First-principles data

With HSE06, we obtain for CsCd4P3 (cesium cadmium phosphide) (P4/mmm, no. 123) a theoretical band gap of 1.20 eV.
With HSE06, we obtain for SnSi4 (I-4m2) (on the lattice of GeSi4) a theoretical lowest direct bandgap of 0.494 eV.